DFT results

ferroelectric Pca2_1 Hf0.5Zr0.5O2(111) film sandwiched between Ru(0001) electrodes under short-circuit conditions, 6 cation planes thick, ordered alloy, hcp Ru strained to fit the film, abrupt single-domain model, polarization counted from cubic fluorite, with Zr in place of all the outermost cations at its top interface, polarized toward the top interface, at the interface that the polarization points toward / r2SCAN+rVV10 (remark: not checked against measurements) / surface density of contacts between the film's O and the electrode's Ru 6.6 per nm² / smallest interatomic separation between film-side O and electrode-side Ru 2.03 Å / ⟨d⟩ of O(film)–Ru(electrode) contacts 2.09 Å / surface density of contacts between the film's Zr and the electrode's Ru 30.9 per nm² / smallest interatomic separation between film-side Zr and electrode-side Ru 2.97 Å / ⟨d⟩ of Zr(film)–Ru(electrode) contacts 3.36 Å
MFM capacitor at V = 0 (film: Pca21 Hf0.5Zr0.5O2 (001), both electrodes: RuO2 (100) with O termination), 8 cation planes thick, ordered alloy, rutile RuO2 strained to fit the film, abrupt single-domain model, polarization counted from cubic fluorite, with 1 O removed for each outermost cation at its top interface, polarized away from the top interface, at the interface that the polarization points toward / r2SCAN+rVV10 (remark: not checked against measurements; an electrode reconstructed; the film reconstructed here) / surface density of contacts between the film's O and the electrode's Ru 7.6 per nm² / smallest interatomic separation between film-side O and electrode-side Ru 1.87 Å / ⟨d⟩ of O(film)–Ru(electrode) contacts 2.03 Å / surface density of contacts between the film's Zr and the electrode's O 6.3 per nm² / smallest interatomic separation between film-side Zr and electrode-side O 2.01 Å / ⟨d⟩ of Zr(film)–O(electrode) contacts 2.13 Å